At the DFT-PBEsol level, trigonal In3Ga3As4Sb2 (space group P3m1) shows a V/N of 27.4 Å³ per atom. At the MACE-MPA-0 (machine-learned potential) level, Sc3Mn3Sn2 (space group P-6m2) shows a formation energy from the elements of -0.11 eV per atom. At the PW91 level, orthorhombic Ti3VSi4 (space group Pmmm) (+2.4% uniaxial strain along [100], other dimensions held) shows an electronic density of states near the Fermi level (within about 0.2 eV) of 0.674 states/eV per atom. According to rev-vdW-DF2, tetragonal CuGe2Pb3O6 (space group P4mm) has a computed electronic band gap of 0.00 eV. At the PBE+D4 level, tetragonal ordered In0.5Ga0.5N (space group P-4m2) (-0.5% biaxial strain in the (001) plane) shows a minimum optical phonon frequency ω_min at the Γ point (imaginary modes negative) of 142.9 cm⁻¹. According to HSE06@PBE, monoclinic Ga2B3N3P2 (space group Cm) (at 5 GPa) has a computed electronic band gap of 1.91 eV. At the DFT-PBEsol level, orthorhombic BaPbZr2O6 (space group Pmm2) (+0.8% uniaxial strain along [001]) shows a distance from zirconium to the furthest atom in its first coordination sphere of 2.229 Å and a mean lateral strain ε_lat of -0.214 %. At the PET-OMat-S (machine-learned potential) level, monoclinic ordered Sc0.5In0.5N (space group Pm) shows a formation energy from the elements of -0.82 eV per atom. At the r2SCAN+rVV10 level, monoclinic ordered HfSe0.5Te1.5 (space group Pm) shows a computed electronic band gap of 0.00 eV. At the DFT-r2SCAN level, CoPtNi6Si8 (space group Pm) shows an electronic density of states near the Fermi level (within about 0.4 eV) of 0.260 states/eV per atom. At the DFT-r2SCAN level, GaAl4PAs4 (space group R3m) shows a minimum optical phonon frequency ω_min at the Γ point (imaginary modes negative) of 53.03 cm⁻¹, an ε_∞ (isotropic average) of 8.558 and a long-wavelength index of refraction (isotropic average) of 2.925. At the DFT (LDA) level, trigonal Sr3HfTi2O9 (space group P-3m1) shows an electron band mass of 0.57 m0. At the RPBE level, monoclinic SrHfSb6 (space group Cm) (at 6 GPa) shows an electronic density of states near the Fermi level (within about 0.2 eV) of 0.429 states/eV per atom. As measured, unstrained ZrO2 (tetragonal, P42/nmc) has a band gap of 5.8 eV. According to LAK, ZrO2 (space group P42/nmc) (-2.4% biaxial strain in the (001) plane, other dimensions held) has a computed electronic band gap of 4.87 eV. According to PET-OMat-S (machine-learned potential), tetragonal Ti2AgCu (space group P4mm) (+3.38% shear strain between [001] and [100]) has an energy relative to the unstrained structure of 4.648 meV atom⁻¹ and a shear stress component of 2.807 GPa. According to DFT-r2SCAN, rhombohedral Mg2HfSnO6 (space group R3) (remark: doubtful) has a harmonic mean of the directional hole effective masses of 2.441 m0. At the rigid-ion Morse (force field) level, orthorhombic SnGeSi2O8 (space group Cmm2) (+1.2% uniaxial strain along [100]) shows a V/N of 9.5 Å³ per atom. At the HSE06@PBE level, trigonal WMoSSe3 (space group P3m1) (+1.5% shear strain between [1-100] and [11-20]) shows a computed electronic band gap of 1.29 eV. According to DFT-PBEsol, Pb2TiSnO6 (space group I4mm) (-2% uniaxial strain along [100]) has a length of lattice vector c of 8.153 Å, a crystal density of 8.758 g/cc, a mean nearest-neighbour (NN) spacing of 2.070 Å, a shortest center-to-vertex distance in the Ti coordination polyhedron of 1.876 Å, a distance from titanium to the furthest atom in its first coordination sphere of 2.088 Å and a mean lateral strain ε_lat of 0.627 %. At the r2SCAN+D3(BJ) level, hexagonal TaMo3S8 (space group P-6m2) (+3% uniaxial strain along [0001]) shows a unit cell dimension a of 3.206 Å, a length of lattice vector c of 25.32 Å, a crystal density of 5.343 g/cc, a mean nearest-neighbour (NN) spacing of 2.418 Å, a shortest center-to-vertex distance in the S coordination polyhedron of 2.411 Å and a distance from sulfur to the furthest atom in its first coordination sphere of 2.441 Å. At the PET-MAD-S 1.6 (machine-learned potential) level, tetragonal barium orthotitanate (Ba2TiO4) (space group I4/mmm) shows a compression modulus of 111 GPa. According to DFT-PBEsol, an atomically thin sheet of indium monotelluride (InTe) (on the lattice of InSe) has an IP of 4.79 eV. According to DFT-PBEsol, hexagonal NaAuTe (space group P63/mmc) has a formation energy from the elements of -0.49 eV per atom. According to PBE+D3, monoclinic ordered Ge0.5Si0.5O2 (space group P21/c) has a harmonic mean of the directional hole effective masses of 1.322 m0.